r2SCAN+rVV10 gives AlNb4Te4Se4 (F-43m, No. 216) a nearest neighbours (Nb–Se) of 2.55 Å and a nearest neighbours (Al–Te) of 2.57 Å. r2SCAN+U predicts that Ni2HfSnO6 (R3, No. 146) has an energy of formation of -2.21 eV/atom. r2SCAN gives Y3Rh9Sn3B2 (P-62m, No. 189) a mean Bader charge (Y) of 1.72 e, a mean Bader charge (Rh) of -0.71 e, a mean Bader charge (Sn) of 0.51 e and a mean Bader charge (B) of -0.15 e. r2SCAN predicts that CaO2 (Pna21, No. 33) has a hole mass (along c) of 2.6 m_e, a hole mass (along b) of 7.1 m_e and a hole mass (along a) of 13 m_e. r2SCAN+U+rVV10 gives Cs2CoCl4 (Pnma, No. 62) a mean spins with what they induce (Co) of 3 μB. r2SCAN predicts that LaGdOs2P2O2 (P4mm, No. 99) has a nearest neighbours (Gd–O) of 2.28 Å, a nearest neighbours (Os–P) of 2.33 Å and a nearest neighbours (La–O) of 2.37 Å. r2SCAN predicts that MgGa4S7 (Pmn21, No. 31) has an electron mass (along a) of 0.23 m_e, an electron mass (along c) of 0.39 m_e and an electron mass (along b) of 0.43 m_e. r2SCAN gives LiMgHf2Rh4 (R-3m, No. 166) a resistivity times mean free path along worst axis of 14.7 ×10⁻¹⁶ Ω m². r2SCAN predicts that MgAu5Zn (P4/mmm, No. 123) (remark: metallic, and in good metals electrons carry most of the heat) has a bulk over shear modulus of 6.56, a longitudinal sound speed of 3.17 km/s, a transverse sound speed of 1.13 km/s, a mean sound speed of 1.28 km/s, a Debye temperature of 146 K and a minimum lattice thermal conductivity of 0.44 W/(m K). r2SCAN predicts that MgTi2S4 (C2) has a volume of 18.3 Å³/atom. r2SCAN+rVV10 predicts that Ni3IrSe8 (P-3m1, No. 164) has a nearest neighbours (Ni–Se) of 2.37 Å and a nearest neighbours (Ir–Se) of 2.46 Å. r2SCAN gives K2Pt(PO4)2 (P-3) a mean Bader charge (K) of 0.88 e, a mean Bader charge (Pt) of 1.85 e, a mean Bader charge (P) of 3.85 e and a mean Bader charge (O) of -1.41 e. r2SCAN+rVV10 predicts that recoil-free γ-ray resonance absorption by tin-119 in Zr3Sn2S8 (C2/m, No. 12) has an isomer shift against CaSnO3 or SnO2 (Sn) of 3.80 mm/s, a quadrupole splitting (Sn) of -0.37 mm/s, a field gradient Vzz (Sn) of 3.89 ×10²¹ V/m² and a field gradient's asymmetry (Sn) of 0.96. r2SCAN+rVV10 predicts that C14H21NO (P21) has an electrons per atom (filled shells, N 2p) of 3.5 and a band centre from the valence band top (filled shells, N 2p) of -4.06 eV. r2SCAN+rVV10 predicts that recoil-free γ-ray resonance absorption by antimony-121 in Cs2NaSbS4 (Fddd, No. 70) has an isomer shift against InSb (Sb) of 3.03 mm/s, a quadrupole coupling (Sb) of 0.78 mm/s, a field gradient Vzz (Sb) of 1.78 ×10²¹ V/m² and a field gradient's asymmetry (Sb) of 0.98. r2SCAN predicts that Cs4CaU3O12 (Im-3m, No. 229) has a field gradient's asymmetry (U) of 0.00. r2SCAN+rVV10 gives CsBiCdTe3 (Cmcm, No. 63) a quadrupole coupling size (Bi) of 174 MHz, a highest NQR line (Bi) of 28.9 MHz, a field gradient Vzz (Cd) of -4.76 ×10²¹ V/m² and a field gradient's asymmetry (Cd) of 0.59. r2SCAN+rVV10 gives Rb2TmYSe4 (P2/m) an energy of formation of -2.04 eV/atom. r2SCAN gives Mn3Co (I4/mmm, No. 139) an energy of formation of -0.10 eV/atom. r2SCAN gives Sr2FeH6 (Fm-3m, No. 225) a mean electron mass of 1.30 m_e. r2SCAN gives CaBiTi(PO4)3 (R3c, No. 161) a gap slope with pressure of 47.4 meV/GPa, a computed gap slope with log volume of -4.57 eV, a computed least direct gap slope with log volume of -4.45 eV and a hydrostatic bulk modulus of 96.4 GPa. r2SCAN+rVV10 gives CuAuAl2Te4 (I-4, No. 82) a mean Bader charge (Cu) of 0.23 e, a mean Bader charge (Au) of -0.26 e, a mean Bader charge (Al) of 1.97 e and a mean Bader charge (Te) of -0.98 e. r2SCAN+rVV10 gives AgIn3As2Te2 (P-4m2, No. 115) an absorption of a small sphere in water (400 to 700 nm) of 8.2 μm²/μm³ and an absorption of a small sphere in water (700 to 1350 nm) of 1.9 μm²/μm³. r2SCAN predicts that Ag4SbS5 (I4/m, No. 87) has a mean interband ε2 from 800 to 2500 nm of 27. r2SCAN+U gives TiBO3 (C2/c, No. 15) a mean spins with what they induce (Ti) of 1 μB. HSE06 predicts that KMgInCl6 (P-31c, No. 163) has a computed least direct gap of 5.40 eV and a computed band gap with spin-orbit coupling of 5.39 eV. r2SCAN predicts that Ba3CaPt (Pm-3m, No. 221) has a mean interband ε2 from 800 to 2500 nm of 25. r2SCAN+U shifted to the HSE06 gap gives CoTiO3 (R-3) an onset of direct absorption at 1 per μm of 3.74 eV, a computed onset above band gap of 0.07 eV, an onset of direct absorption at 10 per μm of 3.96 eV, a direct absorption at 589 nm of 0.00 per μm and an efficiency of an ideal solar cell 0.5 μm thick by direct absorption of 0.5 %. r2SCAN predicts that Ce(AsO4)F (Pnma) has a nearest neighbours (As–O) of 1.67 Å, a nearest neighbours (Ce–O) of 2.22 Å and a nearest neighbours (Ce–F) of 2.24 Å. r2SCAN gives CsOsTaO6 (Imma) a mean Bader charge (Cs) of 0.92 e, a mean Bader charge (Os) of 2.65 e, a mean Bader charge (Ta) of 3.05 e and a mean Bader charge (O) of -1.10 e. r2SCAN predicts that recoil-free γ-ray resonance absorption by tin-119 in Hf10VSnSb4 (I422, No. 97) has an isomer shift against CaSnO3 or SnO2 (Sn) of 1.50 mm/s, a quadrupole splitting (Sn) of 0.45 mm/s, a field gradient Vzz (Sn) of -5.38 ×10²¹ V/m² and a field gradient's asymmetry (Sn) of 0.01. r2SCAN+rVV10 gives ordered YTe0.8Se0.2 (I4/mmm, No. 139) a width of hyperbolic range of 0.73 eV and a mean interband ε2 from 800 to 2500 nm of 15.